First-principles data

SeTeW (R3m), 2D form, 4-layer stack by r2SCAN+D3(BJ) -> cleavage energy E$_{cl}$ 0.5 J m-2
rutile O$_2$Ti (P4$_2$/mnm), (101) face, slab thickness = 7.5 Å by HSE06 -> calculated band-gap energy 3.3 eV [lab value: bulk O2Ti (rutile, P42/mnm): band gap = 3.0 eV]
C$_2$Zr$_3$ (R-3c) by MS2 -> electronic density of states near the Fermi level (within about 0.4 eV) 0.563 states/eV per atom
In$_2$PSb (R-3m) by PBE -> electronic density of states near the Fermi level (within about 0.4 eV) 0.444 states/eV per atom
Ta3Ge2Si4 (C2), neutral Ge-on-Ta antisite (10-fold site), 27-atom cell by r2SCAN -> electronic density of states near the Fermi level (within about 0.4 eV) 0.306 states/eV per atom
GeSiTi (F222), neutral point defect V$_\text{Ti}$ (next to 4 Ge and 6 Si), supercell size: 36 atoms by PBEsol -> mean outward NN displacement Δr around the defect -0.031 Å, max. displacement of host atoms 0.143 Å
Al$_2$GaInO$_6$ (P-3m1), point defect Sn$_\text{Al}$, substitution level 1/8 by PBEsol -> lattice parameter a 3.209 Å, lattice constant c 11.92 Å, mean dopant-site bond length (CN = 5) 2.030 Å, volume change per atom 3.695 %
Al$_3$Co (P4/mmm), point defect Mn$_\text{Co}$, substitution level 1/8 by r2SCAN+rVV10 -> substitutional energy 0.6 eV